Simulation summary

## amorphous phase of InGaZnO4 (3 K/ps quench), O atom (bonded to 2 In and 1 Ga; 2.93 Å from the defect) at an O vacancy (charge 0; the missing O was bonded to 2 In and 1 Ga; nearest metals Ga at 1.5 Å, In at 1.8 Å, In at 2.4 Å, Zn at 3.2 Å and Zn at 3.2 Å)
HSE06 on r2SCAN geometries results
remark: such values missed their lab check; a learned potential made the glass
quadrupole coupling C_Q of ¹⁷O: 4.22 MHz